- TaTi2RuO8 (Pmmm): SCAN magnetic moment per atom 0.09 Bohr magnetons per atom
- Mn2O8SbSr3 (Pmm2, no. 25): r2SCAN magnetic moment per atom 0.50 Bohr magnetons per atom
- Al2CoIr (P4/mmm, no. 123): LDA magnetic moment per atom 0.00 Bohr magnetons per atom
- CoFe2Pd (Pmmm, no. 47): PBEsol magnetic moment per atom 1.90 Bohr magnetons per atom
- Co4PdPt5 (P4/m, no. 83): PBEsol magnetic moment per atom 0.97 Bohr magnetons per atom
- L12 AlFe3 (Pm-3m, no. 221): PBE magnetic moment per atom 1.73 Bohr magnetons per atom [experimental value: AlFe3 (Fm-3m): saturation moment per atom 1.3 μB]
- Fe3Rh6Si5Y4 (R-3m, no. 166): PBE magnetic moment per atom 0.14 Bohr magnetons per atom
- Mn3S4Zn (P-3m1, no. 164), under 1.5 GPa: PBE magnetic moment per atom 0.62 Bohr magnetons per atom
- CsLuMn2O6 (P-6m2, no. 187), under 3 GPa: PBE magnetic moment per atom 0.58 Bohr magnetons per atom
- Co3Ir (Pmm2, no. 25): BLYP magnetic moment per atom 1.32 Bohr magnetons per atom
- CoMo4Ni (R-3m, no. 166), under 6 GPa: LDA magnetic moment per atom 0.00 Bohr magnetons per atom
- D022 VPd3 (I4/mmm), -2.4% biaxial strain in the (001) plane: PBEsol magnetic moment per atom 0.09 Bohr magnetons per atom
- CaFe2OS2 (Pmmn, no. 59): PBEsol magnetic moment per atom 1.11 Bohr magnetons per atom
- V2S3Se (P3m1): PBE+D3(BJ) magnetic moment per atom 0.26 Bohr magnetons per atom
- FeIrMn2 (Fm-3m, no. 225), uniaxial strain ε = +1% along [001]: LDA magnetic moment per atom 1.72 Bohr magnetons per atom
- Fe10Si10Y9 (Immm, no. 71): PBE magnetic moment per atom 0.00 Bohr magnetons per atom